DFT-PBEsol gives the Hg_Zn defect in rhombohedral Mg2Zn3Al (R-3m) (1 in 12) a density of states within about 0.4 eV of the Fermi level of 0.333 states/eV per atom.